Computed values

According to rVV10, a substitutional P impurity at the S site (site 4 of 4) in Pb6 S4 Se1 Te1 in Cm (1/12 substitution) has a calculated widest gap near the Fermi level of 0.695 eV and a calculated gap between filled and empty levels of 0.000 eV.

At the DSH level, a substitutional Ge impurity at the O site (next to 4 Ca) in Ca2Ta2O7 (calcium pyrotantalate) in Fd-3m (1/28 substitution) shows a calculated widest gap near the Fermi level of 2.919 eV, a calculated gap between filled and empty levels of 1.428 eV, a net spin moment of the cell of 2 μB and a largest spin moment on one atom of 0.813 μB.